Simulation summary

r2SCAN+rVV10 run on Sr+Mo co-substituted ZrO2 with the tetragonal P42/nmc structure (cation-site fractions: 3.12% Sr, 3.12% Mo), fully relaxed, single Zr30SrMoO64 SQS (remark: this method missed its lab check) finished: mean static permittivity (at fixed strain) = 40.9, lowest principal static permittivity (at fixed strain) = 20.6, middle principal static permittivity (at fixed strain) = 47.7, highest principal static permittivity (at fixed strain) = 54.5
r2SCAN+rVV10 run on clean Ge(001) 2×1, reaction GeH4(g) → GeH3* + H* (dissociative adsorption; GeH3 goes to the P atom and H to the Ge atom) at the two atoms of one dimer (bare Ge and bare P), 2.56 nm² surface cell finished: Ge-P distance at the transition state (a bond that the reaction forms) = 2.75 Å, H-Ge distance at the transition state (a bond that the reaction forms) = 1.67 Å, Ge-H distance at the transition state (a bond that the reaction breaks) = 1.85 Å, lower bound on the transition state's imaginary frequency = 254 cm-1
r2SCAN+rVV10 run on MoCl5 on θ = 0.25 ML O (hcp hollows, 2×2) on Ru(0001), coverage 0.99 × 10¹⁴ cm⁻², molecular state (remark: not checked against measurements; at best metastable, as a reacted form is lower in r2SCAN+rVV10) finished: adsorption energy (negative if bound) = -4.25 eV
transition-state theory on r2SCAN+rVV10 run on amorphous Al2O3, reaction Al-O + H2O → Al-OH + H-O of one molecule with one Al-O bond, at one 1.79 Å bond picked as typical, with the attacked Al bonded to 4 O, and the leaving O to 3 Al at angles of 125° and 134° to the bond (remark: not checked against measurements; a learned potential made the glass; other bonds change too; may be several orders of magnitude too high; the search is unsure in glasses with a metal; includes the molecule's move from another atom, where it may react more easily; the attacked bond doesn't fully break; no tunnelling or back reaction) finished: log10 of the rate constant in s⁻¹ (once the molecule is beside the bond, 25 °C) = -22.0
r2SCAN run on yttrium-doped wurtzite Al0.67Sc0.33N (8.33% of cation sites), (0001) film, equibiaxial strain 0%, one SQS realization (Al28Sc16Y4N48), single polarization domain (remark: not checked against measurements) finished: piezoelectric constant e33 = 2.51 C/m², piezoelectric constant e31 = -0.71 C/m², piezoelectric constant e15 = -0.26 C/m², piezoelectric constant e31,f of a clamped film = -2.35 C/m²
r2SCAN+rVV10 run on (100) surface of β-ZrF4 with one ZrF4 unit added, ligand transfer F* + SiHCl(CH3)2 → Cl* + SiHF(CH3)2, which hands Cl to the added Zr atom (originally bonded to 6 F), 1.54 nm² surface cell finished: length of the new Cl-Zr bond in the product = 2.33 Å
LDA run on Be-doped antipolar orthorhombic Pbca ZrO2 with 9.38% Be on the cation sites and 4.69% charge-compensating O vacancies on the O sites, fully relaxed, single Zr29Be3O61 SQS (remark: not checked against measurements) finished: calculated band gap (counting any defect levels) = 3.6 eV
r2SCAN+rVV10 run on bare Cu(111), reaction MoO2Cl2 → MoOCl2* + O* (dissociative adsorption), 0.88 nm² cell finished: zero-point correction to the adsorption energy before reaction = -0.01 eV
ωB97M-V//ωB97X-D3(BJ) run on loss of neutral C6H6 from Mo(C6H6)(CO)3⁻ to form Mo(CO)3⁻ in the gas phase (remark: not checked against measurements) finished: dissociation energy at 0 K = 1.81 eV
harmonic transition-state theory on r2SCAN+rVV10//rev-vdW-DF2 run on Ti(NH)Br* + H* → Ti(NH)* + HBr* on TiN(100) (N/Ti termination) (remark: the same calculation in rev-vdW-DF2 missed its lab check on barriers; freeing the products takes more than this barrier; only an estimate, as no saddle converged; a reactant or product has no intact minimum) finished: log10 of the forward rate constant in s⁻¹ (200 °C, per site at unit coverages) = -20.0, log10 of the forward rate constant in s⁻¹ (300 °C, per site at unit coverages) = -14.0, log10 of the forward rate constant in s⁻¹ (400 °C, per site at unit coverages) = -9.8
LC-ωPBE-D3(BJ)/SMD//B3LYP-D4 run on the aqueous cleavage of the Si-N bond of SiF2-NH in the ring SiF2NH(SiH2NH)2 (a cluster model of silicon nitride) by HF with H3O⁺, 3 further explicit waters, etchant at 1 mol/L, its parts already together, associative path (remark: this method missed its lab check; in ωB97M-V/SMD it lies below a neighboring minimum, so is no barrier from that side) finished: Gibbs energy of the first transition state relative to the separated reactants (Si-F forms and H transfer, 25 °C) = 27.0 kJ/mol
HSE06 ΔSCF on r2SCAN+rVV10 geometries run on clean (0001) surface of β-Si3N4, Cl atom (bonded to Zr, and to Si of the surface; one of 3 alike) of intact adsorbed ZrCl4, adsorption density 0.67 nm⁻² (remark: its lab check passed, but had no case like this; the surface is metastable, as it has a lower form) finished: core-level Cl 2p3/2 binding energy (from the vacuum level of the adsorbate-free surface, calibrated to one measured line) = 205.37 eV
PBEsol on r2SCAN geometries run on interstitial Co solute atom in hydrogenated amorphous silicon carbonitride SiCN:H (39% H), charge state +1, E_F at midgap, averaged over the lowest-energy site of each cell (remark: not checked against measurements; the glass is a bond-switching model; the glass settled further in some cells) finished: solution energy (against bulk Co) = 2.74 eV, solution energy (against a free Co atom) = -3.08 eV
r2SCAN run on low quartz (SiO2), complex of C incorporated on the O sublattice and interstitial F (C_O–F_i), net charge +1 e finished: Bader charge of Si (mean over 2 atoms 2.2 Å from the defect's centre) = 3.16 e, Bader charge of O (mean over 2 atoms 2.7 Å from the defect's centre) = -1.60 e, Bader charge of O (one atom 2.8 Å from the defect's centre) = -1.59 e, Bader charge of O (one atom 3.0 Å from the defect's centre) = -1.61 e, Bader charge of O (mean over 4 atoms 3.1 Å from the defect's centre) = -1.60 e, Bader charge of O (one atom 3.2 Å from the defect's centre) = -1.59 e
RPBE on rescaled r2SCAN geometries run on W (space group Im-3m, cubic), self-supporting film (orientation (110), thickness 2.24 nm), d = 10 ML, current parallel to [1-1-1], T = 300 K (remark: not checked against measurements) finished: ballistic conductance per width = 28.4 G₀/nm, ballistic conductance per cross-sectional area = 0.973 ×10¹⁵ S/m², ratio to the bulk's ballistic conductance per area = 1.13, ratio to the bulk's conductivity (at the same constant relaxation time) = 0.948
B2GP-PLYP-D3(BJ)//ωB97X-D3(BJ) run on the gas-phase dissociation AlBr3(py) → AlBr2(py) + Br, py: pyridine (remark: not checked against measurements) finished: bond dissociation energy at 0 K = 4.58 eV
harmonic transition-state theory on optB88-vdW//rev-vdW-DF2 run on dissociation of adsorbed Pt(CH2CHCH2)2 into adsorbed Pt(CH2CHCH2)(CH2CHCH) and an adsorbed H atom on Si-terminated PtSi(011) (axes b < a < c) (remark: the same calculation in rev-vdW-DF2 missed its lab check on barriers; the barrier may be too low, as DFT didn't follow the whole path) finished: log10 of the forward rate constant in s⁻¹ (200 °C) = 3.0, log10 of the forward rate constant in s⁻¹ (300 °C) = 4.6, log10 of the forward rate constant in s⁻¹ (400 °C) = 5.8, log10 of the backward rate constant in s⁻¹ (300 °C, per site at unit coverages) = 2.7, log10 of the reaction probability per collision from the gas (300 °C) = 0.0
HSE06 run on zinc indium gallium oxide ZnInGaO4 (space group R3m, rhombohedral), Hf incorporated on the In sublattice (Hf_In), chemical potentials referenced to the elemental phases (remark: a hybrid suits this metal reservoir poorly; not checked against measurements) finished: formation energy with Fermi level in mid gap = -6.28 eV, most stable charge with Fermi level in mid gap = 1 e, formation energy with Fermi level at valence band top (charge +1) = -7.79 eV
HSE06 on r2SCAN geometries run on amorphous In-Ga-Zn oxide (In:Ga:Zn = 1:1:4), O atom (bonded to 1 In and 3 Zn; 3.59 Å from the defect) at an O vacancy (charge +2; the missing O was bonded to 1 In and 3 Zn; nearest metals Zn at 2.4 Å, Zn at 2.4 Å, Zn at 2.4 Å, In at 2.6 Å and Zn at 3.1 Å) (remark: such values missed their lab check; a learned potential made the glass; includes a lasting rearrangement of the glass) finished: quadrupole coupling C_Q of ¹⁷O = -2.97 MHz
HSE06 (partly with r2SCAN force constants) + T-matrix and Boltzmann transport run on wurtzite AlN, Pt incorporated on the Al sublattice (Pt_Al), q = -3, Pt relaxed off-site, no electron–phonon scattering, defect density 1e20 cm⁻³, isotropic average (remark: the same calculation in r2SCAN missed its lab check on dopants that give free carriers) finished: lattice thermal conductivity at 300 K (with only the defect's mass change) = 119 W/(m K)
one-shot HSE06 on r2SCAN+rVV10 orbitals and geometries run on vacuum-separated HfO2 (101) slab containing 8 cation planes and constructed from the non-centrosymmetric orthorhombic structure (space group Pca2_1), polar axis along c, each face with 3 extra O in peroxide form per 36 Å² surface cell (remark: this method missed its lab check; it may have no barrier to the lower form; only metastable; the k-mesh can miss a band edge) finished: ionisation energy (from the bulk band edge, polarization's positive face) = 7.30 eV, ionisation energy (from the bulk band edge, polarization's negative face) = 10.18 eV
PBE0-D3(BJ)//ωB97X-D3(BJ) run on gas-phase reaction e + GaF2Br → GaF2 + Br⁺ + 2e (remark: not checked against measurements) finished: thermochemical threshold energy at 0 K = 15.27 eV
HSE06 on r2SCAN+rVV10 geometries run on w-AlN with 18.8% Hf and 6.25% compensating vacancies on the cation sublattice, fully relaxed, one Al36Hf9N48 SQS, uniform switching through the layered hexagonal (P6_3/mmc) structure (remark: not checked against measurements) finished: switching barrier = 95.9 meV per formula unit
r2SCAN+rVV10 run on H-passivated InP(001) with a 2×2 reconstruction, neutral As atom on P's site, one H atom per surface dimer, 1.39 nm² supercell (remark: this method missed its lab check) finished: segregation energy from the ninth atomic layer to the top atomic layer (a covered site) (negative if favourable) = 0.22 eV, segregation energy from the ninth atomic layer to the top atomic layer (a threefold site next to one anion) (negative if favourable) = -0.18 eV, segregation energy from the ninth atomic layer to the third atomic layer (negative if favourable) = -0.15 eV, segregation energy from the ninth atomic layer to the fifth atomic layer (negative if favourable) = -0.01 eV, segregation energy from the ninth atomic layer to the seventh atomic layer (negative if favourable) = -0.03 eV